Simulation summary

Q: What does PBE give for PtFe3SiS2 (R-3m)?
A: The magnetization M is 0.82 μB per atom.

Task: estimate the PBE result for Cr4MnFeB4 (P4/m).
Answer: magnetization M 0.36 μB per atom